## Y$_5$O$_4$(TeO$_3$)$_2$Br$_3$ (C2/m)
r²SCAN results
conduction-band effective mass: 1.10 m_e

## CaCm$_2$S$_4$ (I-42d)
r²SCAN results
conduction-band effective mass: 1.10 m_e

## SrDyAl$_3$O$_7$ (Cmm2)
r²SCAN results
conduction-band effective mass: 0.46 m_e

## C16H28N2NiO10S4 (P-1)
r²SCAN+rVV10 results
conduction-band effective mass: 1.60 m_e